Computed values

[RPBE] Rh_3 cluster adsorbed on Cu(111), most favorable adsorption geometry found, cluster unreacted with the surface (remark: the same calculation in r2SCAN+rVV10 missed its lab check): energy gain per atom on clustering of isolated adatoms (positive if clustering is favourable) = 0.70 eV, energy to remove one atom from the cluster as an isolated adatom = 1.19 eV, energy per atom relative to the bulk metal = 1.31 eV, energy released per atom on forming the adsorbed cluster from free gas-phase atoms (positive if exothermic) = 3.68 eV
[r2SCAN+rVV10] a shorted capacitor of polar (Pca21) Hf0.5Zr0.5O2 (001) on W(110) and under Mo(110), 8 cation planes thick, ordered alloy, bcc W and bcc Mo strained to fit the film, abrupt single-domain model, polarization counted from cubic fluorite, polarized toward the top interface (remark: not checked against measurements): out-of-plane polarization at the film center normalized to the bulk value = 99 %
[DFT-r2SCAN] am-Ga2O3, O atom (bonded to 3 Ga; 3.49 Å from the defect) at an O vacancy (charge +2; the missing O was bonded to 3 Ga; nearest metals Ga at 2.2 Å, Ga at 2.4 Å, Ga at 2.7 Å, Ga at 3.4 Å and Ga at 3.5 Å) (remark: not checked against measurements; a learned potential made the glass; without the cell's charged background, about 0.2 eV higher per unit of positive charge; with the core hole its sign may differ): initial-state chemical shift of the O 1s binding energy from its mean in the defect-free film = -0.19 eV, defect-induced initial-state shift in the O 1s binding energy of the same atom = -0.09 eV
[PBE0-D3(BJ)//ωB97X-D3(BJ)] H⁻ loss from gaseous GaH3(thf) upon electron attachment to leave GaH2(thf), thf: tetrahydrofuran (remark: not checked against measurements): thermochemical threshold E_th(0 K) = 2.81 eV
[HSE06-D3(BJ)//r2SCAN+rVV10] Si0.5Ge0.5(100)-2×1 capped with one H per dimer atom, etch step (*Ge)SiH3 + H(g) → *Ge• + SiH4(g) (H• breaking the last Si-Ge back bond, from the Si side; once the site has reacted with 2 H2), initial first coordination shell of one Si: H at 1.48, 1.48, 1.49 Å and Ge at 2.39 Å, in-plane cell area 1.22 nm² (remark: not checked against measurements; its electronic state is in doubt; one random arrangement of the alloy): reaction energy to the adsorbed products, referenced to the separated reactants, excluding desorption = -1.67 eV, product desorption energy = 0.36 eV
[RPBE//rev-vdW-DF2] CH3N(CH3)CH2CHN(CH2)CH3 adsorbate on NiSi2(111), Si-terminated (remark: the same calculation in rev-vdW-DF2 missed its lab check): formation energy referenced to gas-phase CH4, NH3 and H2 = 8.00 eV
[HSE06 (partly with r2SCAN force constants) + T-matrix and Boltzmann transport] zinc-blende silicon carbide, point defect Sb_Si, charge state +1, free-carrier scattering neglected, defect concentration 1 × 10²⁰ cm⁻³ (remark: the same calculation in r2SCAN missed its lab check on dopants that give free carriers; the defect's scattering is probably a little low; from a small supercell, whose images affect the defect strongly): average phonon-defect relaxation rate 1/τ at 2 THz, force-constant change only = 0.010 ns⁻¹, average phonon-defect relaxation rate 1/τ at 3 THz, force-constant change only = 0.076 ns⁻¹, average phonon-defect relaxation rate 1/τ at 4 THz, force-constant change only = 0.36 ns⁻¹, average phonon-defect relaxation rate 1/τ at 6 THz, force-constant change only = 3.6 ns⁻¹, average phonon-defect relaxation rate 1/τ at 8 THz, force-constant change only = 27 ns⁻¹, average phonon-defect relaxation rate 1/τ at 12 THz, force-constant change only = 18 ns⁻¹
[ωB97M-V//r2SCAN+rVV10] fluorine-passivated wurtzite ZnO(10-10) with 11.9 fluorine atoms per nm², reaction Zn* + PMe3(g) → Zn(PMe3)* at a top Zn atom (originally bonded to 4 F and 1 O), 1.34 nm² supercell (remark: not checked against measurements; a state may be metastable; the surface is metastable, as it has a lower form): ligand-uptake reaction energy = -1.29 eV
[B2GP-PLYP-D3(BJ)//ωB97X-D3(BJ)] dissociative electron attachment to gas-phase TaF4Cl yielding TaF3Cl⁻ + F (remark: not checked against measurements): thermochemical threshold E_th(0 K) = 3.96 eV
[PBEsol with spin–orbit coupling + Landauer transport] a fault with a vector of about [0.44 -0.38 0.5], which began as the Al-rich antiphase boundary on (2 1 0) with displacement vector 1/2[1 -1 1] in CsCl-type OsAl (remark: the same calculation in r2SCAN missed its lab check on pure metals' clean boundaries; it slid to another displacement vector as it relaxed): RA product = 2.10 fΩ m², mean probability of electron backscattering at the interface = 72.3 %, Landauer conductance per unit area = 0.3433 ×10¹⁵ S/m²
[ωB97M-V//ωB97X-D3(BJ)] the gas-phase dissociative electron attachment e⁻ + AlH(NEt2) → AlH⁻ + NEt2 (remark: not checked against measurements): thermochemical threshold E_th(0 K) = 2.19 eV
[ωB97M-V//r2SCAN+rVV10] amorphous SiO2 film surface with an areal OH density of 4.1/nm², bis(ethylcyclopentadienyl)ruthenium adsorbed on a full inhibitor layer of butyltrihydroxysilane (bound by Si(nBu)(OH)3 + H* → SiC4H11O2* + H2O; 2.8 per nm²), less one molecule per cell,, surface cell area 1.45 nm² (remark: not checked against measurements; one patch of a glass that a learned potential made; the slab has a lower form): molecular adsorption energy, E(surface + molecule) − E(surface) − E(molecule) = -1.13 eV
[transition-state theory on rev-vdW-DF2//r2SCAN+rVV10] hydroxylated m-ZrO2(-111) surface (4.5 bridging OH/nm²), reaction O-H* + Ru(tmm)(CO)3 → O-Ru(CO)3(tmm·H)* (Ru(tmm)(CO)3 = tricarbonyl(trimethylenemethane)ruthenium) at a full inhibitor layer of (dimethylamino)trimethylsilane (bound by SiMe3(NMe2) + H* → SiC3H9* + C2H7N; 3.0 per nm²), less one molecule per cell,, surface cell area 1.33 nm², p = 10 Pa (remark: not checked against measurements; with estimated vibrations): activation energy for reaction out of the adsorbed state from the Arrhenius equation at 250 °C = 1.42 eV, log10 k_fwd (k_fwd in s⁻¹, adsorbed reactant) at 250 °C = -0.6, base-10 logarithm of the reverse rate coefficient in s⁻¹ at 250 °C = 8.5, log10(forward TOF / s⁻¹) at 250 °C, without the back reaction = -7.6
[ωB97M(2)//PBE0-D3(BJ)] gas-phase reaction WOCl2 → WOCl + Cl (remark: a ground state's spin is unsure): reaction enthalpy Δ_rH at T = 298 K = 449.3 kJ/mol
[r2SCAN+rVV10] a free-standing (100) film of 4 cation layers cut from monoclinic (P21/c) HfO2, bare (remark: not checked against measurements): surface formation energy (mean of both faces) = 2.2 J/m², total energy relative to the bulk m-phase (P21/c) = 930.7 meV per cation, unsigned vacuum potential jump ΔV_vac between opposite faces = 0.00 eV
[DFT-r2SCAN] low-density amorphous InGaZnO4 (4.75 g/cm³), O atom (bonded to 2 In and 1 Ga; 2.94 Å from the defect) at an O vacancy holding two H (charge +2; as one H on metal and a hydroxyl; the missing O was bonded to 1 In, 1 Ga and 1 Zn; nearest metals Ga at 1.8 Å, In at 2.1 Å, Zn at 2.6 Å, Ga at 3.1 Å and Zn at 3.8 Å) (remark: such values missed their lab check; a learned potential made the glass): ¹⁷O quadrupolar coupling constant C_Q = 5.31 MHz, electric field gradient asymmetry parameter = 0.76
[r2SCAN+rVV10] InMe3 adsorbed on Si(100)-(2×1), with one H on each dimer atom, coverage 0.85 per nm², reacted: split into InCH3 (on Si) and 2 × CH3 (on Si), 2 In-C bonds opened (remark: not checked against measurements; other products may be lower): energy of reactive adsorption from the gas phase, negative for exothermic adsorption = -1.52 eV
[ωB97M-V/SMD//B3LYP-D4] the aqueous cleavage of the Ge-O bond of Ge(OH)3-OSiH3 (a cluster model of SiGe's oxide) by HF with H3O⁺, 3 further explicit waters, etchant at 1 mol/L, its parts already together, associative path (remark: this method missed its lab check): contribution of the gas-phase electronic energy to Δ‡G at T = 25 °C = -101.5 kJ/mol, continuum solvation contribution to the Gibbs energy of activation at 25 °C = 62.3 kJ/mol, zero-point vibrational energy (ZPVE) contribution to the Gibbs energy of activation at 25 °C = 15.5 kJ/mol, thermal enthalpy contribution to ΔG‡ at 25 °C = -4.0 kJ/mol, contribution of the entropy of activation to ΔG‡ at 25 °C (−TΔS‡) = 66.2 kJ/mol
[ωB97M-V//ωB97X-D3(BJ)] gaseous FeH(CO)3, name: tricarbonylhydridoiron: lowest-energy spin multiplicity = 2
[HSE06 on r2SCAN geometries] amorphous In-Ga-Zn oxide (In:Ga:Zn = 2:1:1), O atom (bonded to 3 In at 2.02 to 2.11 Å), defect-free, quenched sample 7 (remark: such values missed their lab check; a learned potential made the glass): ¹⁷O quadrupolar coupling constant C_Q = 5.26 MHz
[rev-vdW-DF2//r2SCAN+rVV10] bare GaN (10-10) slab subjected to +3.0% in-plane strain, neutral C atom on N's site, 1.40 nm² supercell (remark: r2SCAN+rVV10 missed its lab check): ΔE_seg from layer 6 to the surface layer, negative when the atom prefers the surface layer = -0.56 eV, E(layer 2) − E(layer 6) = -0.47 eV, 6th-to-3rd-layer segregation energy, negative when segregation is favoured = -0.37 eV, ΔE_seg (L6 → L4), <0 favourable = -0.16 eV
[rev-vdW-DF2] cyclo[CCHCH(O)CHCHCH]_ads → cyclo[CCH(O)CHCCHCH]_ads + H_ads at the tungsten (110) surface (remark: not checked against measurements): reaction energy with each species adsorbed separately = 0.19 eV
[PBEsol on HSE06 geometries] Si2N2O (space group Cmc21), C on N's site next to C on N's site, charge +1, spin 1/2, about C1 symmetry, nucleus: O with 2 Si at 1.61 to 1.63 Å, 2.82 Å from the atom with the most spin (remark: this charge is never the stable one): Fermi contact hyperfine coupling a_iso of ¹⁷O = -0.52 MHz, axial component of the ¹⁷O hyperfine tensor, (A∥ − A_iso)/2 = -6.04 MHz, ¹⁷O quadrupole coupling constant = -4.67 MHz, spin density integrated over the atom's Voronoi cell = 0.034 electrons
[harmonic transition-state theory on optB88-vdW//rev-vdW-DF2] Ir–ring bond cleavage in Ir(cyclo[C(CHCH3)CHCHCHCH])(CO)2* on Ir(111) to give adsorbed Ir(CO)2 and adsorbed cyclo[C(CHCH3)CHCHCHCH] (remark: the same calculation in rev-vdW-DF2 missed its lab check on barriers): log₁₀ of the forward rate constant k_f (s⁻¹) at 200 °C = 6.5, log₁₀ of the forward rate constant k_f (s⁻¹) at 300 °C = 7.7, log₁₀ of the forward rate constant k_f (s⁻¹) at 400 °C = 8.5, log10 of the reverse rate coefficient in s⁻¹ per surface site at 300 °C, for unit coverages of the reacting species = 5.1
[HSE06-D3(BJ)//r2SCAN+rVV10] 2×1-reconstructed clean Si(001) surface at −3.0% biaxial in-plane strain, reaction Ga (adatom) + Si (top layer) → Ga (top layer) + Si (adatom) (an adatom's exchange into the top layer), 2.22 nm² supercell (remark: not checked against measurements; a bare dimer is flat rather than buckled in some state): reaction energy ΔE = 0.74 eV
[optB88-vdW//rev-vdW-DF2] the reaction CH2CHC(C)O* → CHCHC(C)O* + H* on Mo(321) (remark: the same calculation in rev-vdW-DF2 missed its lab check): forward barrier E_a,fwd, referenced to the adsorbed reactant = 0.46 eV
[DFT-r2SCAN] cubic RuGa (space group Pm-3m), glide on (112) with slip vector 1/2[11-1]: magnitude of the slip displacement vector = 2.597 Å
[PBEsol ΔSCF on HSE06 geometries] amorphous SiO2 on amorphous InGaZnO4, mean line of the regular O atoms inside the amorphous InGaZnO4 in a stack (remark: one small model of the interface): E_B(O 1s) with respect to the VBM of a-InGaZnO4, calibrated with a single experimental peak = 529.04 eV
[DFT-r2SCAN] amorphous ternary oxide containing indium and zinc in a mole ratio of 1 to 5, Zn atom (with a share of the trapped electrons; neighbours O at 1.92 and 2.03 Å; H at 2.01 Å; nearest metal Zn at 2.44 Å; 2.01 Å from the defect) at an O vacancy holding one H (charge -1; as H on metal; the missing O was bonded to 4 Zn; nearest metals Zn at 1.8 Å, Zn at 1.9 Å, Zn at 2.1 Å, Zn at 2.7 Å and Zn at 3.1 Å) (remark: a learned potential made the glass; it may ionize in a larger cell; metals trap two of the electrons, and in HSE06 such forms are almost never as stable as charge +1): sphere-projected s population difference for the same atom (defective minus defect-free) = 0.13
[transition-state theory on optB88-vdW//r2SCAN+rVV10] pristine TiN(100), reaction MoOF4 → MoOF3* + F*, surface cell area 1.16 nm², p = 10 Pa (remark: r2SCAN+rVV10 missed its lab check on sticking probabilities; the product can fall back, so it assumes a further step that takes 1 s): base-10 logarithm of the per-site net rate in s⁻¹ at 150 °C, assuming no competing reactions = 1.5, base-10 logarithm of the per-site net rate in s⁻¹ at 250 °C, assuming no competing reactions = 3.1, base-10 logarithm of the per-site net rate in s⁻¹ at 350 °C, assuming no competing reactions = 2.8, base-10 logarithm of the per-site net rate in s⁻¹ at 450 °C, assuming no competing reactions = 2.3
[RPBE//rev-vdW-DF2] C2H6* -> C2H5* + H* on RhSi(011) with the MnP structure, Si-terminated, in the b < a < c setting: E_TS relative to the gas-phase reactant = 1.50 eV
[DFT-r2SCAN] am-In2O3, O atom (bonded to 3 In; 3.98 Å from the defect) at interstitial H (charge +1; as a hydroxyl; nearest metals In at 2.7 Å, In at 2.7 Å, In at 2.8 Å, In at 3.1 Å and In at 3.3 Å) (remark: such values missed their lab check; a learned potential made the glass; includes a lasting rearrangement of the glass): ¹⁷O quadrupolar coupling constant C_Q = 4.51 MHz, electric field gradient asymmetry parameter = 0.68